DFT results

1. MeSH adsorbed on bare TiN(100), coverage 0.86 per nm², intact: RPBE shortest S-Ti bond length between adsorbate and surface 2.88 Å